{"compound": "interstitial O near the interface of amorphous Al2O3 on amorphous SiO2", "system": "2.0 Å into the amorphous Al2O3 from interface 1, bonded to 3 Al at charge +2, bonded to 4 Al at charge -2", "method": "TASK", "remark": "one site in one model; one charge is only metastable; includes a wider rearrangement of the stack; the defect moves or rebonds away from this site; not converged with the cell's size; the same calculation in HSE06 missed its lab check", "trap energy E_T − E_V for the +2/+1 transition, with respect to the a-Al₂O₃ valence band [eV]": -1.64}
{"compound": "oxygen interstitial near the heterointerface of an amorphous Al₂O₃ film on amorphous In₃GaZn₂O₈", "system": "z = 5.0 Å into a-Al₂O₃ (z = 0 at interface 2), bonding neighbors: q = 0, 2 Al + 1 O, and q = -2, 3 Al", "method": "HSE06", "remark": "one site in one model; a metastable level; its depth differs with its charge; this method missed its lab check", "trap energy E_T − E_V for the -1/-2 transition, with respect to the a-Al₂O₃ valence band [eV]": 1.20, "E_CBM(a-Al₂O₃) − ε(-1/-2) [eV]": 4.24}
{"compound": "oxygen interstitial near the heterointerface of an amorphous ZrO₂ film on amorphous Al₂O₃", "system": "z = 4.9 Å into a-Al₂O₃ (z = 0 at interface 1), bonding neighbors: q = +2, 2 Al + 1 O, and q = -2, 4 Al", "method": "HSE06", "remark": "one site in one model; a metastable level; includes a wider rearrangement of the stack; not converged with the cell's size; this method missed its lab check", "trap energy E_T − E_V for the -1/-2 transition, with respect to the a-Al₂O₃ valence band [eV]": 1.56, "E_CBM(a-Al₂O₃) − ε(-1/-2) [eV]": 3.88}